Crystal; Space group; System; Theory; Electron affinity (EA) [eV]
Sc2InN3; Pmmn; (010) surface, 9.1 Å film; r2SCAN+SOC; 2.6
Mg2VI6; P-31m; two-dimensional crystal, 1L nanosheet; DFT-r2SCAN; 3.0
As2O3; -; neutral O vacancy (V_O) (site 2 of 3) in a sheet, 20 atoms per supercell; TASK; 1.7
Pb3Se2Te(11-20) surface; P-3m1; 4.4 Å thick layer; r2SCAN+rVV10; 3.3